monoclinic Ga3Sr2Si4 (C2/m); r²SCAN; volume: 23.5 Å³ per atom
2H-CuYO2 (P6_3/mmc); derived from the RPA on formation and cohesion (on r²SCAN's orbitals); formation energy per O atom by the RPA: -5.31 eV
orthorhombic Rh2Y3Sb3 (Cmcm); the RPA on formation and cohesion (on r²SCAN's orbitals); formation energy by the RPA: -1.09 eV per atom; cohesive energy by the RPA: 5.13 eV per atom
Mn6Fe17O32 (P2/m); r²SCAN+U; largest atomic moment: 4.14 μB; magnetisation: 0.96 T; lead of parallel spins over the best other order: -169 meV per magnetic atom
AgCu2AsS4 (I-42m); r²SCAN+rVV10; bulk modulus: 78 GPa
monoclinic GeSb2Se5 (P2_1/m); HSE06+D3; calculated least direct gap: 1.11 eV; density: 5.58 g/cm³
monoclinic CdTeS3 (P2_1/c); r²SCAN; energy above competing phases: 60 meV/atom
W2RhZn (P4/nmm); r²SCAN; formation energy: -0.19 eV per atom
Sc2IrO5 (P21/c); r²SCAN; density: 6.72 g/cm³; energy above competing phases: 119 meV/atom; cohesive energy: 6.32 eV/atom
monoclinic SnCuCaS2 (P2_1/m); r²SCAN; density: 4.49 g/cm³; energy above competing phases: 80 meV/atom; cohesive energy: 4.13 eV/atom; states at Fermi level: 0.09 per eV per atom
monoclinic In5Mn2Hf4 (P2/m); PBEsol+DMFT at 600 K with a fixed double counting, paramagnetic; paramagnet's gap by DMFT: 0.0 eV; mass enhancement by DMFT: 2.01; electronic heat capacity coefficient γ by DMFT, per formula unit: 61.9 mJ/(mol K²); largest instantaneous local moment along one axis by DMFT: 2.29 μB; lasting local moment by DMFT: 1.26 μB
Ge2IrO6 (P42/mnm); r²SCAN (remark: the magnetic order is undecided); magnetic moment: 0.00 μB per atom